Simulation summary

- Ta2MoAlN2 (tantalum molybdenum aluminum nitride) [P4/nmm], point defect Zn_Al, 1 in 8: HISS electronic density of states near the Fermi level (within about 0.4 eV) 0.210 states/eV per atom
- CaF2-type UN2, (111) facet, 15.1 Å film: HSE06 hybrid DFT valence band maximum below the vacuum level 5.94 eV
- intermetallic CrRu2 [P63/mmc], (10-10) facet, 3.6 Å film: DFT (PBEsol) surface energy γ 3.15 J/m^2
- intermetallic Pt7Ga2Sn [I4/mmm]: PET-MAD-S 1.6 (machine-learned potential) formation enthalpy -0.47 eV atom⁻¹
- intermetallic Ta5Co [C2/m]: DFT (PBEsol) K0 218 GPa
- FeCd6 [Cmcm]: mBEEF electronic density of states near the Fermi level (within about 0.4 eV) 0.417 states/eV per atom, spin polarization P close to the Fermi level -38.04 %, max. atomic spin moment ms 2.651 Bohr magnetons
- La2Zn4SnGe3 (lanthanum zinc tin germanide) [P-4m2], neutral point defect Va_Zn (site 3 of 3), 30-atom cell: HSE06 hybrid DFT electronic density of states near the Fermi level (within about 0.4 eV) 0.219 states/eV per atom
- SnMgGe2O6 [C2/c], (001) facet, 5.4 Å film: DFT (PBEsol) valence band maximum below the vacuum level 6.12 eV
- Zr3Te2Se [Cmcm]: BEEF-vdW cell volume per atom 23.0 Å^3/atom
- Y2ZnGa3 [P3m1], (11-20) surface, 8.7 Å film: WC work function φ 3.80 eV
- Ag5Pb2O6 (silver lead oxide) [P-31m]: HSE12 electronic density of states near the Fermi level (within about 0.4 eV) 0.077 states/eV per atom
- intermetallic Mg6InSn [P4/mmm], point defect Tl_In, 1 in 8: TM (remark: doubtful) electronic density of states near the Fermi level (within about 0.4 eV) 0.437 states/eV per atom
- MgCd2HgTe4 (magnesium cadmium mercury telluride) [R3m]: PET-OMat-S (machine-learned potential) lowest zone-centre optic mode frequency (negative when imaginary) 21.35 cm-1
- intermetallic Ru2Al3 [I4/mmm], (110) facet, 8.7 Å film: HSE06 hybrid DFT computed bandgap 0.00 eV
- intermetallic Ti2Ru3Ga [P-3m1]: HSE06 hybrid DFT (remark: doubtful: it includes the strain energy of another functional's geometry) formation enthalpy -0.92 eV atom⁻¹
- In2MgPo4 [I-42m], (101) facet, 17.1 Å film: DFT (PBEsol) surface energy γ 0.33 J/m^2
- intermetallic IrRh2 [I41/amd], (001) facet, 17.1 Å film: r2SCAN meta-GGA electronic density of states near the Fermi level (within about 0.2 eV) 1.281 states/eV per atom
- intermetallic Ni2AgCuIn8 [P422], point defect Fe_Ni (site 2 of 2), 1 in 4: HSE06 hybrid DFT (remark: doubtful: it includes the strain energy of another functional's geometry) substitution energy 0.81 eV
- Sc6Zn5Si (scandium zinc silicide) [Cmmm]: N12 (remark: doubtful: it includes the strain energy of another functional's geometry) formation enthalpy -0.41 eV atom⁻¹
- intermetallic Mo2Ni11PdZn2 [I4/mmm]: r2SCAN meta-GGA formation enthalpy -0.07 eV atom⁻¹
- BiSb3SeTe5 [Imm2]: OFR2 (remark: doubtful: it includes the strain energy of another functional's geometry) energy of mixing ΔE_mix (reference states: Sb4SeTe5 and Bi4SeTe5, both in space group Imm2) -1.004 meV atom⁻¹
- Ir3Rh [Pm-3m], (111) surface, 17.6 Å film: HSE06 hybrid DFT (remark: doubtful) electronic density of states near the Fermi level (within about 0.2 eV) 0.859 states/eV per atom
- Sr4SiGeO8 [Pc]: sX-LDA (remark: doubtful: it includes the strain energy of another functional's geometry) energy of mixing ΔE_mix (reference states: Sr2SiO4 and Sr2GeO4, both in space group P21/c) 4.809 meV atom⁻¹
- intermetallic PtPd3In4 [R-3m], neutral point defect Va_Pd (8-fold site), 32-atom cell, from the pure elements: PET-MAD-S 1.6 (machine-learned potential) E_form 0.82 eV